Calculated properties

GGA-PBEsol gives the band of the symmetric Mo-C stretch of CH2 bonded to C and three Mo (mixed with the skeletal bend at CH2 bonded to C and three Mo; skeletal bend at Mo bonded to C and 10 Mo; one mode per cell) at the reacting site before the step Et* → CH2=CH2* + H* (earlier: Et is adsorbed alone) on adsorbate-free Mo(110) (cell area 1.1 nm²) (remark: such values missed their lab check in r2SCAN+rVV10) a harmonic normal-mode frequency of 464 cm-1.

RPBE//rev-vdW-DF2 predicts that CHCHCCHCHC(ads) → CHCHCCH(ads) + CHC(ads) on Rh(100) (remark: not checked against measurements) has a ΔE of reaction with adsorbates at infinite separation of -0.10 eV.

r2SCAN on HSE06 geometries predicts that a nitrogen–tungsten defect pair (N_O–W_In) in InGaZnO4 in P2/m, no. 10 (Ga and Zn ordered in rows, charge +1, spin 1/2, on the In site with 6 O at a mean 2.19 Å and the O site with 1 Ga and 3 In at a mean 2.15 Å, about Cs symmetry, nucleus: Zn with 4 O at 1.96 to 2.02 Å, 3.64 Å from the atom with the most spin, mean of 2 alike) (remark: sensitive to the k-mesh) has an eQV_zz/h (⁶⁷Zn) of 5.38 MHz and a net unpaired spin inside the atomic Voronoi polyhedron of 0.002 electrons.

r2SCAN on r2SCAN+rVV10 geometries gives a surface Ti atom (bonded to 5 N, and to Al of the adsorbate; 0.1 Å below the adsorbate-free surface's top heavy atom) beside the adsorbed product of the step AlEt3 → AlEt2* + Et* on pristine TiN (100) facet (adsorbate coverage of 0.86 per nm²) (remark: the product may have lower forms) a Q_Bader of Ti (ground state) of 1.60 e and a QTAIM charge of Ti in the presence of the core hole, including the hole's charge of 1.21 e.

r2SCAN with semicore states predicts that an O atom (bonded to 3 Ga at 1.89 to 1.94 Å) in a-Ga2O3 (defect-free quenched configuration #6) (remark: such values missed their lab check; a learned potential made the glass) has a ¹⁷O quadrupolar coupling constant C_Q of 5.86 MHz.

r²SCAN predicts that a carbon–vacancy defect pair (C_Si–V_O) in quartz (SiO2) in P3221, no. 154 (overall spin moment 0 μB when the defect charge is 0, 1 μB when it is -1, metastable arrangement when it is -1) (remark: one vibration describes it poorly; from an extrapolated curve; such values missed their lab check) has a dimensionless Huang–Rhys coupling constant S for the defect relaxing in charge state -1 from its charge 0 geometry of 88.

HSE06 on r2SCAN+rVV10 geometries predicts that B3-type AlN with cation-site occupancies of 8.33% Sr and 8.33% Ge (fully relaxed Al40Sr4Ge4N48 supercell, one special quasi-random structure) (remark: not checked against measurements) has an energy relative to the wurtzite phase of 31.4 meV per formula unit.

PBEsol on HSE06 geometries predicts that a gold-on-germanium substitution in rutile GeO2 (charge -1, spin 1, about D2h symmetry, nucleus: Ge with 6 O at 1.81 to 1.92 Å, 3.47 Å from the atom with the most spin, mean of 4 alike) (remark: the isotropic part lacks core polarization) has an isotropic ⁷³Ge hyperfine constant of -12.1 MHz and a b(⁷³Ge) (hyperfine tensor with A∥ = a + 2b) of -0.20 MHz.

rev-vdW-DF2 predicts that HCN adsorbed on the Al-terminated (001) face of θ-CuAl2 after nitrogen preadsorption to 8.2 atoms per nm² (surface cell area 1.46 nm²) (remark: this method missed its lab check on clean surfaces; the surface itself rearranges; the layer rearranges into a higher form than its reference, and a lower one may exist; the layer has a lower arrangement that the search missed; the search may have missed a lower arrangement of the layer; may include a further rebuilding of the surface) has an E_ads (negative if bound) of -2.33 eV and an adsorption energy penalty vs. the clean surface (positive = weaker binding) of -0.62 eV.

PBEsol on HSE06 geometries predicts that a carbon–zinc defect pair (C_Al–Zn_Al) in alpha-Al2O3 (charge +3, spin 3/2, about C3 symmetry, nucleus: Al with 6 O at 1.81 to 2.03 Å, 1.93 Å from the atom with the most spin, mean of 3 alike) (remark: a state with opposed spins is lower; the ground state is unsure) has a ²⁷Al quadrupolar coupling constant of 4.76 MHz and a net unpaired spin inside the atomic Voronoi polyhedron of -0.004 electrons.

ωB97X-D3(BJ) predicts that the product complex of the gas-phase abstraction SiH(N(CH3)2)3 + O → Si(N(CH3)2)3 + OH (total spin 1) has a r_Si–H (bond cleaved in the reaction) of 2.83 angstrom, a Si–H Mayer BO (bond cleaved in the reaction) of 0.00, an O–H separation for the bond created by the reaction of 1.00 angstrom and a MBO of the O–H bond that forms in the reaction of 0.93.

r2SCAN+rVV10//rev-vdW-DF2 gives SiH2CH3 adsorbed on Co/Si-terminated CoSi(100) precovered with 1.3 iPr-amd per nm² (1.56 nm² cell, iPr-amd: N,N'-diisopropylacetamidinate) (remark: the same calculation in rev-vdW-DF2 missed its lab check on clean surfaces; the slab's lower magnetic state isn't used; the clean surface's cell may differ in width) an adsorption energy penalty vs. the clean surface (positive = weaker binding) of -0.05 eV.

HSE predicts that a gallium–titanium defect pair (Ga_Zr–Ti_Zr) in m-ZrO2 (charge 0, spin 1/2, about C1 symmetry, nucleus: O with 1 Ga at 1.92 Å, 1 Ti at 2.02 Å and 1 Zr at 2.13 Å, 2.49 Å from the atom with the most spin) (remark: a lower, rearranged state exists) has a ¹⁷O principal hyperfine coupling constant (smallest in magnitude) of -4.73 MHz, an intermediate-magnitude principal value of the ¹⁷O hyperfine tensor of -4.84 MHz, a ¹⁷O principal hyperfine coupling constant (largest in magnitude) of -34.8 MHz and a core-polarization contribution to the ¹⁷O isotropic hyperfine coupling constant of 8.33 MHz.

PBEsol + non-self-consistent spin-orbit coupling on rescaled r2SCAN geometries predicts that an isolated 0.65 nm thick (0001) slab of Os in P63/mmc, no. 194 (slab of 3 atomic layers, ordered N adlayer (7.7 atoms/nm²) on the top surface, 300 K, transport along [1-100]) (remark: not checked against measurements) has a conductance per unit width in the ballistic limit (Fermi energy shifted by -0.2 eV) of 8.97 G₀/nm, a conductance per unit width in the ballistic limit (Fermi energy shifted by -0.1 eV) of 9.63 G₀/nm, a conductance per unit width in the ballistic limit (Fermi energy shifted by +0.1 eV) of 9.98 G₀/nm and a conductance per unit width in the ballistic limit (Fermi energy shifted by +0.2 eV) of 9.56 G₀/nm.

rev-vdW-DF2 predicts that a 4-layer stack of MoSi2N4 in AbBcBbA BcCaCcB CaAbAaC BcCaCcB stacking (registry given bottom first, anions in caps) (remark: not checked against measurements) has a valence-band maximum (VBM) vs. vacuum above the slab of -5.429 eV and a conduction band minimum relative to the top vacuum level of -3.968 eV.

HSE06 ΔSCF on r2SCAN geometries gives a beryllium–vacancy defect pair (Be_B–V_N) in h-BN in P63/mmc, no. 194 (at the measured lattice, charge 0, atom: B with 2 N at 1.43 to 1.45 Å, 1.4 Å from the defect) (remark: such values missed their lab check, which had only other elements) a ΔEB(B 1s) relative to the perfect crystal of 0.46 eV.

harmonic transition-state theory on rev-vdW-DF2 gives H2* + Br* → HBr* + H* on HfN (100), mixed Hf–N terminated surface (remark: this method missed its lab check on barriers; a lower path, on which other bonds change too, may exist; freeing the products takes more than this barrier; the path's real top is probably higher; probably too high; only an estimate, as no saddle converged; a reactant or product has no intact minimum) a log10 of the forward rate constant in site⁻¹ s⁻¹ at 200 °C and unit coverages of -7.1, a log10 of the forward rate constant in site⁻¹ s⁻¹ at 300 °C and unit coverages of -3.7 and a log10 of the forward rate constant in site⁻¹ s⁻¹ at 400 °C and unit coverages of -1.3.

DD-r2SCAN + one-dimensional multiphonon theory with HSE06 coupling predicts that an iridium-on-titanium substitution in tetragonal SrTiO3 in I4/mcm, no. 140 (overall spin moment 3 μB when the defect charge is +2, 2 μB when it is +1) (remark: the carrier changes its orbital on the way; depends on the cell's size; may include a distortion of the host itself; depends on where the coupling is taken; such values missed their lab check badly, and real capture can be far faster) has a hole trapping cross-section at 300 K, direct multiphonon mechanism, trap charge +1 before capture of 8.1e-18 cm².

ωB97M-V//ωB97X-D3(BJ) predicts that the Ta(CH2)(CH3)2Cl2 + HCl abstraction channel of the gas-phase Cl + Ta(CH3)3Cl2 reaction has an Eckart tunnelling factor κ at 100 °C for the highest TS of 1, an Eckart tunnelling factor κ at 200 °C for the highest TS of 1, an Eckart tunnelling factor κ at 300 °C for the highest TS of 1 and an Eckart tunnelling factor κ at 400 °C for the highest TS of 1.

rev-vdW-DF2 predicts that the band of the In-Cl stretch of Cl bonded to In (one mode per cell) at the reacting site after the step HfCl4 → HfCl3* + Cl* on pristine InP(110) (cell area 1.5 nm²) (remark: the product may have lower forms) has a mean bond distance of the stretching bonds of 2.404 angstrom.

RPBE-D3(0) on r2SCAN+rVV10 geometries predicts that one P atom on a suspended h-BN monolayer with a V_B whose 3 rim atoms are O-substituted (remark: r2SCAN+rVV10 missed the one such barrier measured; bonds of the sheet break open; the atom probably desorbs more easily than it passes; assumes that the spin changes freely; partly strain, at r2SCAN+rVV10's lattice constant) has a barrier to cross the sheet from the site where it first adsorbs of 2.09 eV.

RPBE//rev-vdW-DF2 predicts that the dissociation of adsorbed Al(CH2CHCH2)(CH3)2 into adsorbed Al(CH2CHCH2)(CH3) and CH3 on the Al-terminated Ni2Al3(10-11) surface has a forward activation barrier from the adsorbed reactant of 0.40 eV and a transition-state energy relative to the gas-phase reactant of -0.69 eV.

HSE06+rVV10 on r2SCAN+rVV10 geometries predicts that isolated Pb atom on defective free-standing ML 1H-MoSe2 (one V_Se, upper Se sublayer) (remark: the same calculation in r2SCAN+rVV10 missed its lab check) has a ΔE at the most stable site, relative to an adatom on the defect-free sheet of -2.78 eV and an ETS for penetration vs. adatom on the pristine sheet of 3.60 eV.

G0W0@ωB97X-D3(BJ)//ωB97X-D3(BJ) predicts that gaseous CoCp(NMe3) (name: (cyclopentadienyl)(trimethylamine)cobalt) (remark: not checked against measurements) has an EB of occupied level 13 (numbered from the HOMO, degenerate levels grouped) of 12.4 eV, an EB of occupied level 14 (numbered from the HOMO, degenerate levels grouped) of 12.7 eV, an EB of occupied level 15 (numbered from the HOMO, degenerate levels grouped) of 12.8 eV, an EB of occupied level 16 (numbered from the HOMO, degenerate levels grouped) of 13.7 eV, an EB of occupied level 17 (numbered from the HOMO, degenerate levels grouped) of 14.0 eV and an EB of occupied level 18 (numbered from the HOMO, degenerate levels grouped) of 14.9 eV.